First-principles data

formula  case  functional  remark  result
polar Pca2₁ phase of ZrO2 with 12.5 cat.% La and compensating vacancies on 3.12% of O sites, the La filling adjacent cation planes perpendicular to b in turn  free of stress, Zr28La4O62 per cell, easiest unconstrained route found for 180° polarization switching in 32 formula units  HSE06 on r²SCAN+rVV10 geometries  -  calculated bandgap energy (at the transition state) 5.07 eV
perovskite SrTiO3 with 2 interstitial H and 1 Sr vacancy in 8 formula units  lowest arrangement found, stress-free, space group Pm  HSE06 on r²SCAN+rVV10 geometries  not checked against measurements  calculated bandgap energy 3.58 eV